At the harmonic transition-state theory on RPBE//rev-vdW-DF2 level, the surface reaction CH₃OH(ads) → CH₂OH(ads) + H(ads) on Cp-covered Mo(321) (2.4 Cp nm⁻²) (slab area 1.67 × 10⁻¹⁴ cm² per cell) (remark: the layer has a lower arrangement that the search missed; the reactant is unbound in this method, so this means little) shows a log10 of the forward rate coefficient in s⁻¹ at 200 °C of 1.6, a log10 of the forward rate coefficient in s⁻¹ at 300 °C of 3.4 and a log10 of the forward rate coefficient in s⁻¹ at 400 °C of 4.7.
At the harmonic transition-state theory on rev-vdW-DF2 level, the reaction Ru(chd)(CO)3* → Ru(chd)(CO)2* + CO* on Ru(10-15) (chd: 1,3-cyclohexadiene) (remark: this method missed its lab check on barriers; the barrier may be far too high, as the path may not begin at the reactant's lowest pose; it probably has a faster way to split) shows a log10 of the forward rate coefficient in s⁻¹ at 200 °C of 7.4, a log10 of the forward rate coefficient in s⁻¹ at 300 °C of 8.2 and a log10 of the forward rate coefficient in s⁻¹ at 400 °C of 8.7.
At the harmonic transition-state theory on optB88-vdW//rev-vdW-DF2 level, the reaction cyclo[CCCHCH(O)CH]* → CHCCCHCHO* on Rh(100) (remark: the same calculation in rev-vdW-DF2 missed its lab check on barriers) shows a log10 of the forward rate coefficient in s⁻¹ at 200 °C of 2.8, a log10 of the forward rate coefficient in s⁻¹ at 300 °C of 4.8, a log10 of the forward rate coefficient in s⁻¹ at 400 °C of 6.2 and a log₁₀ of the backward rate constant k_b (s⁻¹) at 300 °C of -2.4.
At the harmonic transition-state theory on optB88-vdW//rev-vdW-DF2 level, the reaction IrCp(CO)2* → IrCp(CO)* + CO* on Ir(211) precovered with 7.7 O per nm² (slab area 1.82 × 10⁻¹⁴ cm² per cell) (remark: the same calculation in rev-vdW-DF2 missed its lab check on clean surfaces' barriers; an adsorbed state may be short-lived; may be too fast, as any rise to the separated fragments isn't counted) shows a log10 of the forward rate coefficient in s⁻¹ at 200 °C of 10.9, a log10 of the forward rate coefficient in s⁻¹ at 300 °C of 11.1 and a log10 of the forward rate coefficient in s⁻¹ at 400 °C of 11.2.